atomic Ni adlayer on Al-terminated NiAl(100), 1.0 nm² cell; optB88-vdW//rev-vdW-DF2 (remark: not checked against measurements; the program warned about an electronic state); average formation energy per adsorbate with respect to solid Ni, 4.0 adsorbates/nm²: -0.43 eV; average formation energy per adsorbate with respect to solid Ni, 6.0 adsorbates/nm²: -0.40 eV; average formation energy per adsorbate with respect to solid Ni, 8.0 adsorbates/nm²: -0.35 eV; average formation energy per adsorbate with respect to solid Ni, 20.1 adsorbates/nm²: -0.06 eV
NH adsorbed on the η2-phase CuAl (001) surface, Al/Cu-terminated, in the b < c < a cell setting, 1.23 nm² cell; r2SCAN+rVV10//rev-vdW-DF2 (remark: not checked against measurements; the surface itself rearranges; at best metastable in rev-vdW-DF2); average formation energy per adsorbate with respect to NH₃ and H₂ gases, 8.9 adsorbates/nm²: -0.72 eV
atomic P adlayer on the Al/Cu-terminated θ-CuAl₂(101) surface, 1.41 nm² cell; optB88-vdW//rev-vdW-DF2 (remark: not checked against measurements); average formation energy per adsorbate with respect to PH₃ and H₂ gases, 0.7 adsorbates/nm²: -0.75 eV; average formation energy per adsorbate with respect to PH₃ and H₂ gases, 2.1 adsorbates/nm²: -0.91 eV; average formation energy per adsorbate with respect to PH₃ and H₂ gases, 4.3 adsorbates/nm²: -0.87 eV
BH on Rh(100), 1.16 nm² cell; optB88-vdW//rev-vdW-DF2; average formation energy per adsorbate with respect to BH₃ and H₂ gases, 16.3 adsorbates/nm²: -1.82 eV; average formation energy per adsorbate with respect to BH₃ and H₂ gases, 21.5 adsorbates/nm²: -1.52 eV; average formation energy per adsorbate with respect to BH₃ and H₂ gases, 23.2 adsorbates/nm²: -1.41 eV
an adlayer of CH3C on Ir(100), 1.19 nm² cell; r2SCAN+rVV10//rev-vdW-DF2; average formation energy per adsorbate with respect to CH₄ and H₂ gases, 10.1 adsorbates/nm²: 1.35 eV
CH₃C adlayer on the Al-terminated Ni₂Al₃(10-11) surface, 1.21 nm² cell; r2SCAN+rVV10//rev-vdW-DF2 (remark: not checked against measurements; the surface itself rearranges); average formation energy per adsorbate with respect to CH₄ and H₂ gases, 9.1 adsorbates/nm²: 2.33 eV
an adlayer of Cp on Al-terminated D023-ZrAl3(110), 2.45 nm² cell; r2SCAN+rVV10//rev-vdW-DF2 (remark: not checked against measurements); average formation energy per adsorbate with respect to CH₄ and H₂ gases, 3.7 adsorbates/nm²: 5.95 eV; average formation energy per adsorbate with respect to CH₄ and H₂ gases, 4.1 adsorbates/nm²: 6.04 eV; average formation energy per adsorbate with respect to CH₄ and H₂ gases, 4.5 adsorbates/nm²: 6.21 eV; average formation energy per adsorbate with respect to CH₄ and H₂ gases, 4.9 adsorbates/nm²: 6.40 eV
NH₂/Ti₅Si₃(0001), Si/Ti-terminated surface, 1.44 nm² cell; optB88-vdW//rev-vdW-DF2 (remark: not checked against measurements; the surface itself rearranges); average formation energy per adsorbate with respect to NH₃ and H₂ gases, 14.6 adsorbates/nm²: -0.31 eV